C [Fd-3m, No. 227], [110] compression with full transverse and shear relaxation by HSE06 on r²SCAN geometries (remark: not checked against measurements) → ideal compressive strength (estimated at r2SCAN's peak strain) 537.3 GPa
Si [Fd-3m, No. 227], [110] compression with full transverse and shear relaxation by HSE06 on r²SCAN geometries (remark: not checked against measurements; a rough estimate, from a coarse k-mesh) → ideal compressive strength (estimated at r2SCAN's peak strain) 25.0 GPa
SiC [P63mc, No. 186], 4H, compression ∥ [2-1-10], uniaxial stress condition by DFT-r2SCAN (remark: not checked against measurements; in r2SCAN an instability sets in before the peak) → ideal compressive strength (first peak of the true stress) 151.3 GPa, engineering compressive strain at the peak stress 20 %, ratio of the ideal strength to the Young's modulus 0.301
Mo [Im-3m, No. 229], [110] compression with full transverse and shear relaxation by DFT-r2SCAN (remark: not checked against measurements) → ideal compressive strength (first peak of the true stress) 32.0 GPa, engineering compressive strain at the peak stress 12 %, ratio of the ideal strength to the Young's modulus 0.108
W [Im-3m, No. 229], [100] compression with full transverse and shear relaxation by DFT-PBEsol (remark: not checked against measurements) → ideal compressive strength (first peak of the true stress) 48.0 GPa, engineering compressive strain at the peak stress 11 %
Ir [Fm-3m, No. 225], [100] compression with full transverse and shear relaxation by DFT-r2SCAN (remark: not checked against measurements; in r2SCAN an instability sets in before the peak) → ideal compressive strength (first peak of the true stress) 57.3 GPa, engineering compressive strain at the peak stress 14 %, ratio of the ideal strength to the Young's modulus 0.116
HfO2 [P21/c, No. 14], baddeleyite-type, a < b < c setting, β = 100°, [100] compression with zero transverse and shear stresses by DFT-PBEsol (remark: not checked against measurements) → ideal compressive strength (first peak of the true stress) 15.5 GPa, engineering compressive strain at the peak stress 12 %
LiTaO3 [R3c, No. 161], LiNbO3 prototype, [10-10] compression, all other stresses zero by DFT-r2SCAN (remark: not checked against measurements; in r2SCAN an instability sets in before the peak) → ideal compressive strength (first peak of the true stress) 55.3 GPa, engineering compressive strain at the peak stress 21 %, ratio of the ideal strength to the Young's modulus 0.257
TaN [P-6m2], WC-type structure, in compression along [10-10], other stresses relaxed by DFT-PBEsol (remark: not checked against measurements) → ideal compressive strength (first peak of the true stress) 103.3 GPa, engineering compressive strain at the peak stress 16.6 %
Rh [Fm-3m], in compression along [100], other stresses relaxed by DFT-r2SCAN (remark: not checked against measurements; in r2SCAN an instability sets in before the peak) → ideal compressive strength (first peak of the true stress) 31.5 GPa, engineering compressive strain at the peak stress 12 %, ratio of the ideal strength to the Young's modulus 0.095
MoSi2 [I4/mmm, No. 139], C11b phase, under uniaxial compressive stress along [110] by RPBE (remark: not checked against measurements; in r2SCAN an instability sets in before the peak) → ideal compressive strength (first peak of the true stress) 83.8 GPa, engineering compressive strain at the peak stress 17.2 %
SiO2 [P3121, No. 152], alpha-quartz, compressed in the [10-10] direction with the remaining stresses relaxed to zero by RPBE (remark: not checked against measurements) → ideal compressive strength (first peak of the true stress) 23.1 GPa, engineering compressive strain at the peak stress 24 %
Co [P63/mmc, No. 194], [10-10] compression with full transverse and shear relaxation by DFT-PBEsol (remark: not checked against measurements; the functionals may not fail in the same way) → ideal compressive strength (first peak of the true stress) 24.0 GPa, engineering compressive strain at the peak stress 8.4 %, ratio of the ideal strength to the Young's modulus 0.075
NiSi [Pnma, No. 62], isostructural with MnP, b axis shortest and c longest, compressed in the [010] direction and otherwise free to deform by DFT-r2SCAN (remark: not checked against measurements; not well converged with the k-mesh, so an early peak may not be real) → ideal compressive strength (first peak of the true stress) 3.12 GPa, engineering compressive strain at the peak stress 4 %, ratio of the ideal strength to the Young's modulus 0.033